First-principles data

When an isolated Cr adatom at the A-type step (square microfacet) of Ag(111) is calculated with PBEsol (remark: the same calculation in r2SCAN+rVV10 missed its lab check on metal adatoms), the adsorption energy of the adatom attached to the step from the lower terrace, free-atom reference (negative = bound) is -2.766 eV. We ran r2SCAN+rVV10 on a single niobium adatom at a close-packed step of Cu(100) (remark: this method missed its lab check on metal adatoms; the adatom is metastable, as it's lower once it enters or rearranges the surface; functionals disagree on its spin) and found that its adsorption energy of the adatom attached to the step from the lower terrace, free-atom reference (negative = bound) is -4.500 eV.